First-principles data

According to PBEsol on HSE06 geometries, a Re-on-Ga substitution (Re_Ga) in wurtzite GaN (P6₃mc) (charge +2, spin 1, about C3v symmetry) has a net spin on all the Ga atoms of 0.22 electrons, a net spin on all the N atoms of 0.55 electrons and a net spin on all the Re atoms of 1.23 electrons.

According to DFT-HSE06, a Pt-on-Ga substitution (Pt_Ga) in β-Ga₂O₃ (C2/m) (charge 0, spin 1/2, on the Ga site with 6 O at a mean 2.00 Å, about C1 symmetry) has a net spin on all the Ga atoms of 0.01 electrons, a net spin on all the O atoms of 0.36 electrons and a net spin on all the Pt atoms of 0.63 electrons.